DFT results

| compound | case | functional | remark | result |
|---|---|---|---|---|
| hydroxylated α-cristobalite SiO2(101) with 4.9 single silanols per nm² | etch step H(g) → H (on its neighbour O), with none of the surface's bonds parted, though O-Si is stretched to 2.3 Å (the first reaction of H• near the Si-O back bond of (*O)2(*S)SiF; S in place of one of the site's O neighbours), 1.63 nm² surface cell | transition-state theory on r2SCAN+rVV10 | this method missed its lab check on barriers; another bond may react more easily; semilocal DFT tends to lower or remove radicals' barriers | log10 of the reaction rate per free site (s⁻¹) from the gas at 1 Torr and 25 °C -18.8; log10 of the reaction rate per free site (s⁻¹) from the gas at 1 Torr and 250 °C -8.6; log10 of the reaction rate per free site (s⁻¹) from the gas at 1 Torr and 600 °C -3.1 |
| F-terminated Ge(100)-(2×1) (one F per dimer atom) | etch step Br2(g) → Br (on a further Ge and a further Ge) + Br (on the site's own Ge), with the surface's Ge-Ge parted, and Ge-F formed (the first reaction of Br2 near the Ge-Ge back bond of (*Ge)2GeF2; once the site has reacted with 1 F2), 1.28 nm² surface cell | transition-state theory on RPBE//r2SCAN+rVV10 | r2SCAN+rVV10 missed its lab check on barriers; another bond may react more easily | log10 of the reaction rate per free site in s⁻¹ from the gas phase at 1 Torr and 25 °C -16.4; log10 of the reaction rate per free site in s⁻¹ from the gas phase at 1 Torr and 250 °C -8.7; log10 of the reaction rate per free site in s⁻¹ from the gas phase at 1 Torr and 600 °C -4.4 |